## tetragonal Hg4SSe2Te (P-4m2, No. 115)
PBEsol results
lowest zone-centre optic mode frequency (negative when imaginary): 15.90 cm⁻¹

## tetragonal Ti2ZrPb3O9 (P4/mmm, No. 123), at 6 GPa
r²SCAN results
effective mass of electrons: 0.76 m0

## trigonal Pd2Co5Fe3 (P3m1, No. 156)
TPSS results
density of electronic states g(E) within roughly 0.2 eV on either side of the Fermi level: 1.079 states/eV per atom
electron spin polarization in an energy window around EF: -69.97 %
highest spin moment of any atom: 2.737 Bohr magnetons

## tetragonal VCs2Cl5Br (I4mm, No. 107)
PET-OMat-S (machine-learned potential) results
cell volume per atom: 33.4 A^3/atom

## hexagonal PtCeSi (P63/mmc, No. 194), on the lattice of CeNiSi
SevenNet-0 (machine-learned potential) results
elastic tensor component C44: 37.41 GPa
Poisson's ratio (Voigt–Reuss–Hill average): 0.429
polycrystalline longitudinal elastic wave velocity vl: 4.378 km s⁻¹
polycrystalline shear wave velocity: 1.540 km s⁻¹
Debye temperature derived from elastic moduli: 196.1 K

## B2NSb, sheet, +2.25% biaxial strain in its plane
LDA results
E(ε) − E(0): 10.89 meV per atom
average in-plane stress σ2D (+ tensile, − compressive): 2.284 N/m

## tetragonal Al4Nb2Lu (I4/mmm, No. 139), +3% biaxial strain in the (001) plane
PBEsol results
computed band gap: 0.00 eV

## tetragonal ZnPt4Fe (P4/mmm, No. 123)
PBEsol+SOC results
magnetization M: 0.58 Bohr magnetons per atom